Crystal	System	Functional	Remark	¹¹⁵In quadrupolar coupling constant C_Q [MHz]	Quadrupolar asymmetry parameter ηQ
amorphous InGaZnO4 generated with a cooling rate of 3 K/ps	In atom (bonded to 5 O and 1 H; to 6 O without the defect; 1.87 Å from the defect) at an O vacancy holding one H (charge -1; as H on metal; the missing O was bonded to 1 In, 1 Ga and 2 Zn; nearest metals Zn at 1.6 Å, Zn at 1.9 Å, Ga at 2.2 Å, In at 2.6 Å and Ga at 3.0 Å)	r²SCAN	such values missed their lab check, which had only other elements; a learned potential made the glass; metals trap two of the electrons, and in HSE06 such forms are almost never as stable as charge +1	-351	0.77